First-principles data

With optB88-vdW//r2SCAN+rVV10, we obtain for the reaction [C4H9S]* + MoCl5 → Cl* + [C4H9S]MoCl4 at a full inhibitor layer of butanethiol (bound by BuSH → C4H9S* + ½ H2; 5.6 per nm²), less one molecule per cell, on bare Cu(110) (1.08 nm² cell) (remark: not checked against measurements; from a constrained structure, not a true saddle; the top may be a constrained point on the way into the layer) a transition-state energy (relative to the separated reactants) of -0.99 eV.
Calculations on dicarbonyl(cyclopentadienyl)(ethyl)ruthenium adsorbed on a full inhibitor layer of acetylacetone (enol) (bound by Hacac → C5H7O2* + ½ H2; 3.4 per nm²), less one molecule per cell, on pristine TiN(100) (1.78 nm² cell) with r2SCAN+rVV10 (remark: not checked against measurements; its electronic state is in doubt) yield a molecular adsorption energy (negative if bound) of -0.50 eV.
With r2SCAN+rVV10, we obtain for tetrakis(dimethylamido)hafnium adsorbed on a full inhibitor layer of dichlorodimethylsilane (bound by SiMe2Cl2 → SiC2H6* + 2 Cl*; 2.0 per nm²), less one molecule per cell, on clean tungsten (110) surface (1.48 nm² cell) (remark: not checked against measurements) a molecular adsorption energy (negative if bound) of -1.10 eV.
With r2SCAN+rVV10, we obtain for the reaction Ru(acac)(CO)2* + H2 → RuH(CO)2* + Hacac on amorphous Si3N4 with 4.3 NH2 and 4.3 NH per nm², carrying the product of N-H* + Ru(acac)2(CO)2 → N-Ru(acac)(CO)2* + Hacac (2.33 nm² cell) (remark: its edge-sharing tetrahedra may be unusually reactive; one patch of a glass that a learned potential made; the precursor's own reaction is doubtful; the slab has a lower form) a length of the new Ru-H bond in the product of 1.57 Å.
With transition-state theory on r2SCAN+rVV10, we obtain for the reaction HfCl4 → HfCl3* + Cl* at a full inhibitor layer of dichlorodimethylsilane (bound by SiMe2Cl2 + H* → SiC2H6Cl* + HCl; 3.3 per nm²), less one molecule per cell, on a-HfO2 (6.7 OH/nm²) (1.19 nm² cell, gas at 10 Pa) (remark: not checked against measurements; an unconfirmed saddle; one patch of a glass that a learned potential made; the product can fall back, so it assumes a further step that takes 1 s; with estimated vibrations) a log10 of the net rate per site in s⁻¹, ignoring competing reactions (150 °C) of -1.8, a log10 of the net rate per site in s⁻¹, ignoring competing reactions (250 °C) of -3.2 and a log10 of the net rate per site in s⁻¹, ignoring competing reactions (350 °C) of -4.8.
Calculations on (1,3-cyclohexadiene)(methylcyclopentadienyl)iridium adsorbed on a-SiO2 (4.1 OH/nm²) (1.45 nm² cell) with transition-state theory on HSE06-D3(BJ)//r2SCAN+rVV10 (remark: not checked against measurements; one patch of a glass that a learned potential made; the slab has a lower form) yield a Arrhenius activation energy of molecular desorption (250 °C) of 1.06 eV, a log10 of the rate constant of molecular desorption in s⁻¹ (150 °C) of 5.3, a log10 of the rate constant of molecular desorption in s⁻¹ (250 °C) of 7.7, a log10 of the rate constant of molecular desorption in s⁻¹ (350 °C) of 9.3 and a log10 of the rate constant of molecular desorption in s⁻¹ (450 °C) of 10.5.
Calculations on the reaction O-[C3H9Si]* + WOCl4 → O-WOCl3* + [C3H9Si]Cl at a full inhibitor layer of (dimethylamino)trimethylsilane (bound by SiMe3(NMe2) + H* → SiC3H9* + C2H7N; 2.7 per nm²), less one molecule per cell, on a-Al2O3 (7.2 OH/nm²) (1.11 nm² cell, gas at 10 Pa) with transition-state theory on optB88-vdW//r2SCAN+rVV10 (remark: not checked against measurements; one patch of a glass that a learned potential made; the slab has a lower form; with estimated vibrations) yield a log10 of the net rate per site in s⁻¹, ignoring competing reactions (250 °C) of -0.3, a log10 of the net rate per site in s⁻¹, ignoring competing reactions (400 °C) of 0.0 and a log10 of the net rate per site in s⁻¹, ignoring competing reactions (550 °C) of -0.1.
With transition-state theory on r2SCAN+rVV10, we obtain for the reaction Ru(EtCp)2 → C14H17Ru* + H* (by C-H scission; Ru(EtCp)2 = bis(ethylcyclopentadienyl)ruthenium) at a full inhibitor layer of (dimethylamino)dimethyl(octyl)silane (bound by SiMe2(nOct)(NMe2) → SiC12H28N* + ½ H2; 1.9 per nm²) on clean ruthenium (0001) surface (1.57 nm² cell, gas at 10 Pa) (remark: not checked against measurements; with estimated vibrations) a Arrhenius activation energy of the reaction from the adsorbed state (250 °C) of 0.84 eV, a log10 of the prefactor of the reaction from the adsorbed state in s⁻¹ (250 °C) of 12.8, a log10 of the rate constant of the reaction from the adsorbed state in s⁻¹ (250 °C) of 4.7, a log10 of the reverse rate constant in s⁻¹ (250 °C) of 6.4 and a log10 of the reaction probability per collision (250 °C) of -4.5.
Calculations on the reaction Ru(PhEt)(Et-chd) → Ru(PhEt)* + Et-chd (Ru(PhEt)(Et-chd) = (1-ethyl-1,4-cyclohexadiene)(ethylbenzene)ruthenium) on dimerized Si(100)-(2×1) surface saturated with one Cl atom per dimer atom (1.18 nm² cell) with optB88-vdW//r2SCAN+rVV10 (remark: r2SCAN+rVV10 missed its lab check on barriers; a lower path may exist; a spin crossing wasn't calculated; crowded by its periodic images) yield a transition-state energy (relative to the separated reactants) of 0.98 eV.
With transition-state theory on rev-vdW-DF2//r2SCAN+rVV10, we obtain for bis(ethylcyclopentadienyl)ruthenium adsorbed on a full inhibitor layer of butanethiol (bound by BuSH + OH* → C4H9S* + H2O; 4.1 per nm²), less one molecule per cell, on OH-terminated a-MoO3 (4.1 OH/nm²) as a model for molybdenum native oxide (1.46 nm² cell) (remark: not checked against measurements; one patch of a glass that a learned potential made; with estimated vibrations) a Arrhenius activation energy of molecular desorption (250 °C) of 0.78 eV, a log10 of the rate constant of molecular desorption in s⁻¹ (150 °C) of 9.0, a log10 of the rate constant of molecular desorption in s⁻¹ (250 °C) of 10.8 and a log10 of the rate constant of molecular desorption in s⁻¹ (350 °C) of 12.0.